Simulation summary

Within DFT (r2SCAN), MgSiF6 (R-3) is found to have an energy above hull (E<sub>hull</sub>) of 0.0 meV/atom, a crystal binding energy relative to isolated atoms of 5.07 eV/atom and a D<sub>calc</sub> of 3.08 g/cm^3. LiGaRh4O8 (F-43m) (at 300 K) was studied in DFT (r2SCAN), where its cubic anharmonic force as a percentage of the harmonic force at classical thermal displacements equals 15, its percent 4-phonon contribution to τ⁻¹ of heat-carrying phonons equals 3 and its wave-like tunneling share of κ<sub>L</sub> in percent equals 0.00.